{"compound": "zinc-blende GaAs", "space_group": "F-43m", "system": "Ga on As's site next to a vacancy of As, charge 0, spin 1/2, about C1 symmetry, nucleus: Ga with 1 Ga at 2.41 Å and 3 As at 2.45 to 2.50 Å, 2.41 Å from the atom with the most spin", "method": "PBEsol on HSE06 geometries", "remark": "rough, as it's sensitive to the k-mesh; the isotropic part lacks core polarization", "isotropic ⁶⁹Ga hyperfine coupling a [MHz]": 31.7, "axial ⁶⁹Ga hyperfine coupling b (A∥ = a + 2b) [MHz]": 3.22}
{"compound": "α-GaN", "system": "cadmium–cadmium complex (Cd_Ga–Cd_Ga), charge +1, spin 3/2, about C1 symmetry, nucleus: Ga with 4 N at 1.94 Å, 3.86 Å from the atom with the most spin", "method": "HSE", "remark": "the isotropic part lacks core polarization", "isotropic ⁶⁹Ga hyperfine coupling a [MHz]": -32.9, "axial ⁶⁹Ga hyperfine coupling b (A∥ = a + 2b) [MHz]": 0.66}
{"compound": "zinc-blende GaP", "space_group": "F-43m", "system": "Li on Ga's site, charge -1, spin 1/2, about C3v symmetry, nucleus: Ga with 4 P at 2.34 to 2.38 Å, 2.34 Å from the atom with the most spin, mean of 3 alike", "method": "DD-PBE0 on HSE06 geometries", "remark": "the isotropic part lacks core polarization", "isotropic ⁶⁹Ga hyperfine coupling a [MHz]": -40.1, "axial ⁶⁹Ga hyperfine coupling b (A∥ = a + 2b) [MHz]": 2.34}
{"compound": "monoclinic Ga2O3", "system": "osmium-for-gallium substitution, charge +1, spin 1, on the Ga site with 6 O at a mean 2.00 Å, about Cs symmetry, nucleus: Ga with 4 O at 1.82 to 1.90 Å, 3.36 Å from the atom with the most spin", "method": "HSE", "remark": "the isotropic part lacks core polarization", "isotropic ⁶⁹Ga hyperfine coupling a [MHz]": 23.1, "axial ⁶⁹Ga hyperfine coupling b (A∥ = a + 2b) [MHz]": 1.80}